Compound & System & Functional & Remark & Result \\
\hline
amorphous In-Zn mixed oxide with a molar In-to-Zn ratio of 1:5 & O atom (bonded to 1 In and 3 Zn; 3.50 Å from the defect) at an O vacancy holding two H (charge 0; as two H on metals; the missing O was bonded to 3 In; nearest metals In at 2.0 Å, In at 2.3 Å, In at 2.8 Å, Zn at 3.5 Å and Zn at 3.6 Å) & LAK on r2SCAN geometries & such values missed their lab check; a learned potential made the glass & C_Q(¹⁷O) 2.60 MHz \\
amorphous In-Ga-Zn oxide (In:Ga:Zn = 2:2:1) & O atom (bonded to 1 In and 2 Ga; 3.84 Å from the defect) at interstitial H (charge -1; as H on metal; nearest metals In at 1.8 Å, In at 2.0 Å, Ga at 2.8 Å, In at 3.1 Å and Zn at 3.2 Å) & LAK on r2SCAN geometries & such values missed their lab check; a learned potential made the glass; usually not the lowest form at this charge & C_Q(¹⁷O) 4.64 MHz \\
a-Ga$_{2}$O$_{3}$ & O atom (bonded to 3 Ga; 1.67 Å from the defect) at an O vacancy (charge +2; the missing O was bonded to 3 Ga; nearest metals Ga at 1.7 Å, Ga at 2.0 Å, Ga at 2.0 Å, Ga at 3.0 Å and Ga at 3.5 Å) & r2SCAN & such values missed their lab check; a learned potential made the glass; includes a lasting rearrangement of the glass & C_Q(¹⁷O) 5.41 MHz; quadrupolar asymmetry parameter η$_{Q}$ 0.21 \\
amorphous In-Ga-Zn oxide (In:Ga:Zn = 3:1:1) & O atom (bonded to 1 In and 2 Zn at 1.90 to 2.11 Å), defect-free, quenched sample 3 & HSE06 on r2SCAN geometries & such values missed their lab check; a learned potential made the glass & C_Q(¹⁷O) 3.36 MHz \\
amorphous InGaZnO4 & O atom (neighbours Ga at 1.85 Å (which has 4 O), Ga at 1.87 Å (3 O), Zn at 2.03 Å (4 O); 2.32 Å from the defect) at an O vacancy holding one H (charge -1; as H on metal; the missing O was bonded to 1 In, 1 Ga and 2 Zn; nearest metals Zn at 1.9 Å, Zn at 2.1 Å, In at 2.7 Å, Ga at 2.7 Å and Zn at 3.1 Å) & LAK on r2SCAN geometries & such values missed their lab check; a learned potential made the glass; metals trap two of the electrons, and in HSE06 such forms are almost never as stable as charge +1 & C_Q(¹⁷O) 5.39 MHz; quadrupolar asymmetry parameter η$_{Q}$ 0.30 \\
a-InGaZnO (In:Ga:Zn = 1:1:2) & O atom (bonded to 1 Ga and 2 Zn; 3.51 Å from the defect) at interstitial H (charge -1; as a hydroxyl; nearest metals Ga at 2.4 Å, In at 2.6 Å, Zn at 2.9 Å, Ga at 3.1 Å and Ga at 3.3 Å) & HSE06 on r2SCAN geometries & such values missed their lab check; a learned potential made the glass; metals trap two of the electrons, and in HSE06 such forms are almost never as stable as charge +1; includes a lasting rearrangement of the glass & C_Q(¹⁷O) 4.32 MHz \\
a-InGaZnO (In:Ga:Zn = 3:2:1) & O atom (bonded to 2 In, 1 Ga and 1 Zn; 3.63 Å from the defect) at interstitial H (charge -1; as H on metal; nearest metals Ga at 1.8 Å, In at 2.0 Å, Zn at 2.4 Å, In at 2.5 Å and Ga at 2.8 Å) & LAK on r2SCAN geometries & such values missed their lab check; a learned potential made the glass; usually not the lowest form at this charge; includes a lasting rearrangement of the glass; the sign means little, as η is near 1 & C_Q(¹⁷O) 1.68 MHz \\
amorphous In-Ga-Zn oxide (In:Ga:Zn = 1:3:6) & O atom (of a hydroxyl; neighbours Zn at 2.02 Å (which has 5 O), Zn at 2.08 Å (4 O), In at 2.41 Å (3 O); H at 0.976 Å; 0.98 Å from the defect) at interstitial H (charge -1; as a hydroxyl; nearest metals Zn at 2.4 Å, Zn at 2.4 Å, In at 2.6 Å, Zn at 2.7 Å and Zn at 2.7 Å) & LAK on r2SCAN geometries & such values missed their lab check; a learned potential made the glass; metals trap two of the electrons, and in HSE06 such forms are almost never as stable as charge +1 & C_Q(¹⁷O) -6.38 MHz; quadrupolar asymmetry parameter η$_{Q}$ 0.24 \\
amorphous Ga-Zn oxide (Ga:Zn = 1:2) & O atom (bonded to 1 Ga and 2 Zn; 3.24 Å from the defect) at an O vacancy holding one H (charge +1; as H on metal; the missing O was bonded to 2 Ga and 2 Zn; nearest metals Ga at 1.7 Å, Zn at 2.5 Å, Zn at 2.7 Å, Zn at 3.4 Å and Ga at 3.6 Å) & LAK on r2SCAN geometries & such values missed their lab check; a learned potential made the glass; includes a lasting rearrangement of the glass & C_Q(¹⁷O) 2.63 MHz \\
amorphous In-Zn mixed oxide with a molar In-to-Zn ratio of 1:3 & O atom (of a hydroxyl; neighbours Zn at 2.12 Å (which has 5 O), Zn at 2.14 Å (4 O), In at 2.25 Å (5 O); H at 0.972 Å; 0.97 Å from the defect) at an O vacancy holding two H (charge +2; as one H on metal and a hydroxyl; the missing O was bonded to 1 In and 3 Zn; nearest metals Zn at 2.0 Å, Zn at 2.3 Å, Zn at 2.4 Å, In at 2.4 Å and Zn at 3.2 Å) & r2SCAN & such values missed their lab check; a learned potential made the glass & C_Q(¹⁷O) -5.47 MHz; quadrupolar asymmetry parameter η$_{Q}$ 0.79 \\
a-InGaZnO (In:Ga:Zn = 4:2:3) & O atom (bonded to 1 In and 3 Zn at 2.00 to 2.08 Å), defect-free, melt-quenched sample 5 & HSE06 on r2SCAN geometries & such values missed their lab check; a learned potential made the glass & C_Q(¹⁷O) -2.16 MHz \\
amorphous In-Zn mixed oxide with a molar In-to-Zn ratio of 1:1 & O atom (bonded to 1 In and 3 Zn; 3.93 Å from the defect) at an O vacancy holding two H (charge 0; as two H on metals; the missing O was bonded to 3 In and 1 Zn; nearest metals Zn at 1.9 Å, In at 2.1 Å, In at 2.2 Å, In at 2.7 Å and Zn at 3.2 Å) & LAK on r2SCAN geometries & such values missed their lab check; a learned potential made the glass; the sign means little, as η is near 1 & C_Q(¹⁷O) 2.48 MHz \\
amorphous In-Ga-Zn oxide (In:Ga:Zn = 10:1:1) & O atom (bonded to 4 In at 2.08 to 2.27 Å), defect-free, quenched sample 1 & r2SCAN & such values missed their lab check; a learned potential made the glass & C_Q(¹⁷O) 2.02 MHz; quadrupolar asymmetry parameter η$_{Q}$ 0.83 \\
amorphous In-Ga-Zn oxide (In:Ga:Zn = 1:2:1) & O atom (bonded to 1 In and 2 Ga; 3.68 Å from the defect) at an O vacancy holding one H (charge -1; as H on metal; the missing O was bonded to 3 Ga; nearest metals Ga at 1.4 Å, Zn at 2.0 Å, Ga at 2.3 Å, Zn at 3.0 Å and Ga at 3.2 Å) & r2SCAN & such values missed their lab check; a learned potential made the glass; metals trap two of the electrons, and in HSE06 such forms are almost never as stable as charge +1 & C_Q(¹⁷O) 5.64 MHz; quadrupolar asymmetry parameter η$_{Q}$ 0.53 \\
amorphous In-Ga oxide (In:Ga = 1:5) & O atom (bonded to 3 Ga; 3.57 Å from the defect) at interstitial H (charge -1; as a hydroxyl; nearest metals Ga at 2.6 Å, Ga at 2.6 Å, Ga at 2.7 Å, Ga at 2.8 Å and Ga at 2.8 Å) & LAK on r2SCAN geometries & such values missed their lab check; a learned potential made the glass; metals trap two of the electrons, and in HSE06 such forms are almost never as stable as charge +1; includes a lasting rearrangement of the glass & C_Q(¹⁷O) 5.70 MHz \\
amorphous In-Ga-Zn oxide (In:Ga:Zn = 3:1:2) & O atom (bonded to 2 In and 1 Ga; 3.14 Å from the defect) at interstitial H (charge -1; as H on metal; nearest metals Zn at 1.6 Å, Zn at 1.7 Å, Ga at 3.1 Å, In at 3.3 Å and In at 3.3 Å) & LAK on r2SCAN geometries & such values missed their lab check; a learned potential made the glass; usually not the lowest form at this charge & C_Q(¹⁷O) 4.87 MHz \\